Computed values

We ran LAK on r²SCAN geometries on an O atom (bonded to 4 In; 3.36 Å from the defect) at interstitial H (charge -1; as a hydroxyl; nearest metals Zn at 2.3 Å, In at 2.4 Å, Zn at 2.4 Å, Zn at 2.5 Å and Zn at 2.8 Å) in amorphous InGaZnO4 (remark: such values missed their lab check; a learned potential made the glass; it may ionize in a larger cell; metals trap two of the electrons, and in HSE06 such forms are almost never as stable as charge +1; includes a lasting rearrangement of the glass) and found that its ¹⁷O C_Q is 2.08 MHz.
We ran HSE06 on r²SCAN geometries on an O atom (bonded to 4 Zn; 2.60 Å from the defect) at an O vacancy holding one H (charge -1; as H on metal; the missing O was bonded to 2 In and 2 Zn; nearest metals In at 1.3 Å, In at 1.7 Å, In at 2.8 Å, Zn at 3.8 Å and Ga at 3.8 Å) in a-InGaZnO (In:Ga:Zn = 3:1:2) (remark: such values missed their lab check; a learned potential made the glass; metals trap two of the electrons, and in HSE06 such forms are almost never as stable as charge +1) and found that its ¹⁷O C_Q is 1.14 MHz.
We ran HSE06 on r²SCAN geometries on an O atom (of a hydroxyl; neighbours Zn at 2.14 Å (which has 4 O), In at 2.16 Å (6 O), In at 2.22 Å (6 O); H at 1.005 Å; 1.0 Å from the defect) at interstitial H (charge -1; as a hydroxyl; nearest metals Zn at 2.5 Å, Ga at 2.5 Å, Zn at 2.5 Å, In at 2.6 Å and In at 2.8 Å) in amorphous In-Ga-Zn oxide (In:Ga:Zn = 3:1:1) (remark: such values missed their lab check; a learned potential made the glass; it may ionize in a larger cell; metals trap two of the electrons, and in HSE06 such forms are almost never as stable as charge +1; includes a lasting rearrangement of the glass; the sign means little, as η is near 1) and found that its ¹⁷O C_Q is 3.06 MHz and its asymmetry η_Q of the quadrupole coupling tensor is 0.93.
When an O atom (bonded to 1 Ga and 2 Zn; 3.58 Å from the defect) at an O vacancy (charge 0; the missing O was bonded to 1 In and 3 Zn; nearest metals Zn at 1.5 Å, Zn at 1.7 Å, In at 1.9 Å, Zn at 2.5 Å and Zn at 3.6 Å) in a-InGaZnO (In:Ga:Zn = 1:1:4) is calculated with r²SCAN (remark: such values missed their lab check; a learned potential made the glass; the sign means little, as η is near 1), the ¹⁷O C_Q is -4.68 MHz and the asymmetry η_Q of the quadrupole coupling tensor is 0.98.
We ran r²SCAN on an O atom (bonded to 2 Ga and 1 Zn; 2.33 Å from the defect) at interstitial H (charge -1; as a hydroxyl; nearest metals Ga at 2.3 Å, Zn at 2.4 Å, Ga at 2.5 Å, Ga at 2.6 Å and Ga at 2.7 Å) in amorphous oxide of Ga and Zn in the atomic ratio 5:1 (remark: such values missed their lab check; a learned potential made the glass; metals trap two of the electrons, and in HSE06 such forms are almost never as stable as charge +1; includes a lasting rearrangement of the glass) and found that its ¹⁷O C_Q is 5.98 MHz and its asymmetry η_Q of the quadrupole coupling tensor is 0.42.
We ran r²SCAN on an O atom (of a hydroxyl; neighbours Ga at 1.96 Å (which has 5 O), In at 2.37 Å (5 O), In at 2.40 Å (6 O); H at 0.976 Å; 0.98 Å from the defect) at interstitial H (charge +1; as a hydroxyl; nearest metals Ga at 2.4 Å, In at 2.6 Å, In at 2.7 Å, In at 3.0 Å and Ga at 3.3 Å) in a-InGaZnO (In:Ga:Zn = 2:2:1) (remark: such values missed their lab check; a learned potential made the glass; includes a lasting rearrangement of the glass) and found that its ¹⁷O C_Q is 5.42 MHz and its asymmetry η_Q of the quadrupole coupling tensor is 0.78.
When an O atom (neighbours In at 2.04 Å (which has 4 O), Zn at 2.05 Å (5 O), Zn at 2.06 Å (4 O), In at 2.20 Å (4 O); 2.32 Å from the defect) at an O vacancy holding one H (charge +1; as H on metal; the missing O was bonded to 4 In; nearest metals In at 1.9 Å, In at 2.2 Å, In at 2.5 Å, Zn at 2.9 Å and In at 2.9 Å) in amorphous oxide of In and Zn in the atomic ratio 1:2 is calculated with LAK on r²SCAN geometries (remark: such values missed their lab check; a learned potential made the glass), the ¹⁷O C_Q is 3.97 MHz and the asymmetry η_Q of the quadrupole coupling tensor is 0.23.
When an O atom (bonded to 3 In at 2.04 to 2.06 Å) in amorphous In2O3 (defect-free, quenched sample 2) is calculated with HSE06 on r²SCAN geometries (remark: such values missed their lab check; a learned potential made the glass), the ¹⁷O C_Q is 5.77 MHz.
When an O atom (bonded to 2 In and 2 Zn at 1.94 to 2.17 Å) in a-InGaZnO (In:Ga:Zn = 4:2:3) (defect-free quenched configuration #2) is calculated with r²SCAN (remark: such values missed their lab check; a learned potential made the glass), the ¹⁷O C_Q is 3.66 MHz and the asymmetry η_Q of the quadrupole coupling tensor is 0.39.
We ran LAK on r²SCAN geometries on an O atom (bonded to 2 In and 1 Ga at 1.81 to 2.18 Å) in a-InGaZnO (In:Ga:Zn = 1:3:2) (defect-free quenched configuration #2) (remark: such values missed their lab check; a learned potential made the glass) and found that its ¹⁷O C_Q is 3.44 MHz.
We ran HSE06 on r²SCAN geometries on an O atom (of a hydroxyl; neighbours Zn at 1.92 Å (which has 4 O), In at 2.18 Å (5 O); H at 0.990 Å; 0.99 Å from the defect) at interstitial H (charge +1; as a hydroxyl; nearest metals Zn at 2.4 Å, In at 2.5 Å, Ga at 2.5 Å, Ga at 2.5 Å and Zn at 2.6 Å) in a-InGaZnO (In:Ga:Zn = 2:1:2) (remark: such values missed their lab check; a learned potential made the glass) and found that its ¹⁷O C_Q is -5.04 MHz and its asymmetry η_Q of the quadrupole coupling tensor is 0.31.
We ran HSE06 on r²SCAN geometries on an O atom (bonded to 1 In, 1 Ga and 2 Zn; 2.72 Å from the defect) at interstitial H (charge -1; as a hydroxyl; nearest metals Zn at 2.4 Å, Zn at 2.5 Å, In at 2.6 Å, In at 2.6 Å and In at 2.7 Å) in a-InGaZnO (In:Ga:Zn = 2:1:3) (remark: such values missed their lab check; a learned potential made the glass; metals trap two of the electrons, and in HSE06 such forms are almost never as stable as charge +1; includes a lasting rearrangement of the glass) and found that its ¹⁷O C_Q is 3.79 MHz.
We ran HSE06 on r²SCAN geometries on an O atom (bonded to 1 In and 3 Zn; 3.09 Å from the defect) at interstitial H (charge -1; as H on metal; nearest metals Zn at 1.6 Å, Zn at 1.9 Å, In at 2.9 Å, Zn at 3.0 Å and Zn at 3.0 Å) in amorphous oxide of In and Zn in the atomic ratio 1:3 (remark: such values missed their lab check; a learned potential made the glass; usually not the lowest form at this charge) and found that its ¹⁷O C_Q is 3.50 MHz.
When an O atom (bonded to 2 In and 1 Ga; 2.74 Å from the defect) at interstitial H (charge -1; as H on metal; nearest metals Ga at 1.6 Å, Ga at 2.5 Å, Ga at 2.5 Å, In at 2.9 Å and Ga at 3.2 Å) in amorphous oxide of In and Ga in the atomic ratio 1:1 is calculated with r²SCAN (remark: such values missed their lab check; a learned potential made the glass; usually not the lowest form at this charge), the ¹⁷O C_Q is 4.75 MHz and the asymmetry η_Q of the quadrupole coupling tensor is 0.41.
We ran LAK on r²SCAN geometries on an O atom (bonded to 3 In and 1 Ga; 2.62 Å from the defect) at an O vacancy (charge +2; the missing O was bonded to 4 In; nearest metals In at 2.1 Å, In at 2.2 Å, In at 2.6 Å, In at 2.9 Å and In at 3.5 Å) in a-InGaZnO (In:Ga:Zn = 2:1:1) (remark: such values missed their lab check; a learned potential made the glass) and found that its ¹⁷O C_Q is -2.05 MHz.
When an O atom (bonded to 1 In and 2 Ga; 2.78 Å from the defect) at an O vacancy holding two H (charge 0; as two H on metals; the missing O was bonded to 1 In and 2 Ga; nearest metals Ga at 2.1 Å, Ga at 2.4 Å, In at 2.5 Å, Ga at 2.9 Å and Ga at 3.3 Å) in a-InGaZnO (In:Ga:Zn = 1:4:1) is calculated with r²SCAN (remark: such values missed their lab check; a learned potential made the glass), the ¹⁷O C_Q is 5.39 MHz and the asymmetry η_Q of the quadrupole coupling tensor is 0.50.